Calculated properties

trigonal BaFeSO6 [P312] by TASK -> effective mass of electrons 1.84 m₀
monoclinic KAgAu2Se2 [C2/m] by DFT-PBEsol -> effective mass of electrons 0.30 m₀
orthorhombic Cs2AgSb [Cmcm] by DFT-PBEsol (remark: doubtful) -> effective mass of electrons 0.44 m₀
MgZn4Se3Te2 [R3m] by N12 -> effective mass of electrons 0.11 m₀
monoclinic ordered In0.5Ga0.5Se0.25S0.75 [Pm] by r2SCAN+SOC -> effective mass of electrons 0.41 m₀
trigonal RbFeO6Cl [P312] by DFT (r2SCAN) (remark: doubtful) -> effective mass of electrons 5.05 m₀
HgZnCd2SSe3 [Cm] by DFT (r2SCAN) -> effective mass of electrons 0.08 m₀
trigonal RbLiZnTe2 [P3m1] by MVS -> effective mass of electrons 0.22 m₀
Hf2ZrN4 [C2/m] by DFT-PBEsol -> effective mass of electrons 0.58 m₀
rhombohedral Pb3GeO6 [R-3] by DFT-PBEsol -> effective mass of electrons 1.54 m₀
rhombohedral ordered Cs0.5Na0.5H [R3m] by DFT (r2SCAN) (remark: doubtful) -> effective mass of electrons 0.43 m₀
trigonal P2Se3 [P-3m1] by r2SCAN+D3(BJ) (remark: doubtful: the gap is so narrow that the bands may be inverted) -> effective mass of electrons 0.10 m₀
tetragonal B5N4P [I-4] by TASK (remark: doubtful) -> effective mass of electrons 0.35 m₀
orthorhombic ordered Ga0.2Al0.8As [Imm2] by DFT (r2SCAN) (remark: doubtful) -> effective mass of electrons 0.32 m₀
hexagonal RbLa2TlSe4 [P-6m2] by DFT-PBEsol -> effective mass of electrons 0.89 m₀
hexagonal CsAlSi [P6_3/mmc] by DFT (r2SCAN) (remark: doubtful: the gap is so narrow that the bands may be inverted) -> effective mass of electrons 0.18 m₀
trigonal CsInRuH6 [P312] by DFT-PBEsol -> effective mass of electrons 1.15 m₀
orthorhombic Ba2CaS3 [Immm] by DFT-PBEsol (remark: doubtful) -> effective mass of electrons 0.42 m₀
tetragonal ordered CsCaAs0.5P0.5 [P4mm] by DFT (r2SCAN) -> effective mass of electrons 0.55 m₀
tetragonal NaAgZnSiTe4 [I-4] by AK13 -> effective mass of electrons 0.31 m₀
Zr3Se2SH3Cl3 [Cm] by DFT (LDA) (remark: doubtful) -> effective mass of electrons 0.81 m₀
CsRbLi2S2 [P4mm] by DFT (r2SCAN) (remark: doubtful) -> effective mass of electrons 0.52 m₀
Y2Si2O7 [Fd-3m] by OFR2 -> effective mass of electrons 1.26 m₀
trigonal Cs6OTe2 [P-3m1] by r2SCAN+D4 -> effective mass of electrons 0.39 m₀
tetragonal AsOCl [P4/nmm] by rev-vdW-DF2 -> effective mass of electrons 0.31 m₀
SnPbInI7 [Cm] by TASK -> effective mass of electrons 1.07 m₀
monoclinic ScAlTa2O8 [P2/m] by r2SCAN+rVV10 -> effective mass of electrons 0.95 m₀
LuCoH6 [R-3m] by GAM -> effective mass of electrons 0.62 m₀
orthorhombic GaAl2As3 [Cmc2_1] by DFT (LDA) -> effective mass of electrons 0.19 m₀
monoclinic Cs2Cd2OSe2 [C2/m] by OFR2 -> effective mass of electrons 0.23 m₀
monoclinic SrCa5S2Se4 [C2/m] by revTPSS (remark: doubtful) -> effective mass of electrons 0.39 m₀
orthorhombic CaSeO4 [Pmn2_1] by DFT (LDA) -> effective mass of electrons 0.57 m₀